Simulation summary

PET-OMat-S (machine-learned potential) predicts that a (001)-oriented tetragonal TaRu2 surface [I41/amd] (12.0 Å film) has a surface energy of 2.53 J/m2.

r2SCAN+D4 gives rhombohedral Cs3Rb2AuBi2 [R-3m] a mean electron effective mass of 0.18 m_e.